## Ti2TaNbAl12 in Pmmm
DFT-r2SCAN results
lattice constant a: 3.824 Å
lattice parameter b: 7.647 Å
c-axis lattice parameter: 8.565 Å

## SnSiO4(010) slab in Cmmm, 12.9 Å thin film
DFT-PBEsol results
ionization potential (IP): 7.33 eV